DFT results

At the r2SCAN+rVV10 level, one Ca atom on free-standing graphene with a six-atom hole (one ring) whose 6 rim atoms each carry one F (at the transition state for passing through) (remark: the spin state depends on the k-mesh) shows a Hirshfeld moment of Ca of 0.01 μB and a net spin moment of 0.99 μB.